DFT results

| crystal | symmetry | functional | result |
|---|---|---|---|
| Rb₃MgHg₂F₉ | #164 | r²SCAN | n-type DOS effective mass 0.50 m₀; Nc at 300 K 8.9e+18 per cm³; energy separation to the next conduction band 2.42 eV; hole effective mass 4.9 m₀; DOS effective mass m*_DOS (holes) 17 m₀; 300 K effective density of valence-band states NV 1.7e+21 per cm³ |
| Hg4CdSe5 | I-4m2 | HSE06 | computed minimum direct energy gap 0.12 eV; computed band gap including spin-orbit coupling 0.00 eV |